Calculated properties

In3AsSe2 (I4/mmm) by r2SCAN+rVV10 => heat of formation -0.48 eV per atom
AgCuCdSiTe4 (I-4) by HSE06 => heat of formation -0.29 eV per atom
D019 Zr3Al by r2SCAN => heat of formation -0.30 eV per atom
Al5Sb3Te3 (Pmm2) by HSE06 => heat of formation -0.41 eV per atom
CaNi3(CO3)4 (R32) by r2SCAN+U => heat of formation -1.74 eV per atom
Ge2As2Se5 (P-3m1) by rev-vdW-DF2 => heat of formation -0.17 eV per atom
ZnAlSbTe (R3m) by PBEsol => heat of formation -0.25 eV per atom
Sm2Rh3Ga9 (Cmcm) by r2SCAN => heat of formation -0.77 eV per atom
Co3Pd8 (C2/m) by r2SCAN => heat of formation 0.00 eV per atom
K2Mg3Ge5O14 (P-1), NSP calculation by r2SCAN+U => heat of formation -2.27 eV per atom
HfSBr (Pmmn) by rev-vdW-DF2 => heat of formation -1.52 eV per atom
Y2NiIn2Sn4 (Cmmm) by r2SCAN => heat of formation -0.48 eV per atom